Calculated properties

When the band of the antisymmetric C-H stretch of CH2 bonded to C and N (the lower in wavenumber of 2 such; one mode per cell) at the reacting site before the step (O)2Hf(NEtMe)2* + H2O → (O)2Hf(NEtMe)(OH)* + HNEtMe (earlier: Hf(NEtMe)4 binds at O-H and loses NEtMe as HNEtMe, then the grafted group loses NEtMe as HNEtMe to another O-H) on a-SiO2 (4.1 OH/nm²) (1.5 nm² cell) is calculated with PBEsol (remark: such values missed their lab check in r2SCAN+rVV10; one small patch, and a learned potential made the glass), the harmonic wavenumber is 2873 cm-1.